First-principles data

## HCO adsorbed on C$_2$H$_5$-precovered Ru(10-15) with 5.9 C$_2$H$_5$ per nm², 1.35 nm² of surface per periodic cell
rev-vdW-DF2 results
remark: the layer rearranges into a higher form than its reference, and a lower one may exist; the layer has a lower arrangement that the search missed; the search may have missed a lower arrangement of the layer
shortest adsorbate-to-substrate C–Ru bond distance: 2.06 Å
shortest adsorbate-to-substrate H–Ru bond distance: 1.86 Å
shortest adsorbate-to-substrate O–Ru bond distance: 2.19 Å
intra-adsorbate C–H bond length: 1.21 Å
intra-adsorbate C–O bond length: 1.36 Å

## CH$_3$NCH adsorbate on the Al/Ru-terminated RuAl(110) facet
rev-vdW-DF2 results
shortest adsorbate-to-substrate C–Ru bond distance: 2.02 Å
shortest adsorbate-to-substrate N–Al bond distance: 1.95 Å
shortest adsorbate-to-substrate N–Ru bond distance: 2.21 Å
intra-adsorbate C–H bond length: 1.10 Å
maximum C–N bond distance in the adsorbate: 1.47 Å